amorphous Fe–Co–B alloy (64 at.% Fe, 18 at.% Co and 18 at.% B) by r2SCAN meta-GGA (remark: a learned potential made the glass) → density (d) 7.602 g/cm3, mean coordination number 12.3, mean bond length ⟨d⟩ 2.473 angstrom, formation energy 0.0186 eV per atom
amorphous TaIr alloy (atomic ratio Ta:Ir = 60:40) by r2SCAN meta-GGA (remark: a learned potential made the glass) → density (d) 18.13 g/cm3, mean coordination number 12.4, mean bond length ⟨d⟩ 2.900 angstrom, formation energy -0.386 eV per atom
a-Si-Zr-O-N (cation ratio Si:Zr = 75:25, N/(N+O) = 0.14) by r2SCAN+rVV10 (remark: a learned potential made the glass) → density (d) 3.132 g/cm3, Young modulus 94.6 GPa, average cation coordination number 4.41, mean bond length ⟨d⟩ 1.787 angstrom, formation energy -2.80 eV per atom
a-Ge–Sb–Te (42 at.% Ge, 14 at.% Sb and 44 at.% Te) by r2SCAN+rVV10 (remark: a learned potential made the glass) → density (d) 5.602 g/cm3, Young modulus 31.4 GPa, mean coordination number 3.04, mean bond length ⟨d⟩ 2.714 angstrom, formation energy 0.0704 eV per atom
a-Ta–W–Si–N (68 at.% Ta, 6 at.% W, 16 at.% Si and 10 at.% N) by r2SCAN meta-GGA (remark: a learned potential made the glass) → density (d) 14.32 g/cm3, mean coordination number 11.8, mean bond length ⟨d⟩ 2.859 angstrom, formation energy -0.278 eV per atom
a-LaBaOx (La:Ba = 58:42) by r2SCAN+rVV10 (remark: a learned potential made the glass) → density (d) 5.742 g/cm3, Young modulus 50.5 GPa, average cation coordination number 5.74, mean bond length ⟨d⟩ 2.537 angstrom, formation energy -3.31 eV per atom
amorphous silicon zirconium aluminum oxide (Zr/(Si+Zr+Al) = 0.12, Al/(Si+Zr+Al) = 0.1) by r2SCAN+rVV10 (remark: a learned potential made the glass) → density (d) 2.644 g/cm3, Young modulus 73.2 GPa, average cation coordination number 4.21, mean bond length ⟨d⟩ 1.701 angstrom, formation energy -3.04 eV per atom
a-SiLaMgOx (Si:La:Mg = 57:37:6) by r2SCAN+rVV10 (remark: a learned potential made the glass) → density (d) 4.175 g/cm3, Young modulus 82.3 GPa, average cation coordination number 5.27, mean bond length ⟨d⟩ 2.105 angstrom, formation energy -3.32 eV per atom
a-Ge–Se (5 at.% Ge and 95 at.% Se) by r2SCAN+rVV10 (remark: a learned potential made the glass) → density (d) 4.189 g/cm3, mean coordination number 2.10, formation energy 0.0504 eV per atom
a-Ge–As–Te–Se (32 at.% Ge, 20 at.% As, 20 at.% Te and 28 at.% Se) by r2SCAN+rVV10 (remark: a learned potential made the glass) → density (d) 4.850 g/cm3, Young modulus 23.5 GPa, mean coordination number 2.84, mean bond length ⟨d⟩ 2.505 angstrom, formation energy -0.0311 eV per atom
amorphous indium silicon oxide (Si/(In+Si) = 0.09) by r2SCAN+rVV10 (remark: a learned potential made the glass) → density (d) 6.520 g/cm3, Young modulus 104 GPa, average cation coordination number 5.49, mean bond length ⟨d⟩ 2.123 angstrom, formation energy -1.90 eV per atom
amorphous Mg57Si43 oxynitride with 40% N by a learned potential → mass per unit volume 2.848 g/cm3, atomic number density 85.35 atoms/nm³, average cation coordination number 4.428